reduced-density amorphous InGaZnO4 (ρ = 4.75 g cm⁻³), Zn atom (bonded to 4 O at 1.89 to 2.04 Å), defect-free, melt-quenched sample 5 by r²SCAN (remark: such values missed their lab check; a learned potential made the glass) -> ⁶⁷Zn C_Q 20.7 MHz, asymmetry ηQ of the quadrupole coupling tensor 0.78
amorphous In-Ga-Zn-O (In:Ga:Zn = 1:1:2), Zn atom (bonded to 4 O at 1.93 to 2.05 Å), defect-free, melt-quenched sample 3 by r²SCAN (remark: such values missed their lab check; a learned potential made the glass) -> ⁶⁷Zn C_Q 21.7 MHz, asymmetry ηQ of the quadrupole coupling tensor 0.43
amorphous In-Ga-Zn-O (In:Ga:Zn = 3:1:1), Zn atom (bonded to 5 O; 3.90 Å from the defect) at an O vacancy holding one H (charge -1; as H on metal; the missing O was bonded to 3 In; nearest metals In at 1.8 Å, In at 2.0 Å, In at 2.5 Å, Zn at 2.6 Å and In at 3.6 Å) by LAK on r²SCAN geometries (remark: such values missed their lab check; a learned potential made the glass; metals trap two of the electrons, and in HSE06 such forms are almost never as stable as charge +1) -> ⁶⁷Zn C_Q 28.3 MHz
amorphous In-Ga-Zn-O (In:Ga:Zn = 1:2:1), Zn atom (bonded to 4 O; 3.98 Å from the defect) at an O vacancy (charge 0; the missing O was bonded to 3 In; nearest metals In at 1.8 Å, In at 2.0 Å, In at 2.6 Å, Ga at 3.4 Å and Ga at 4.0 Å) by LAK on r²SCAN geometries (remark: such values missed their lab check; a learned potential made the glass; includes a lasting rearrangement of the glass) -> ⁶⁷Zn C_Q -24.7 MHz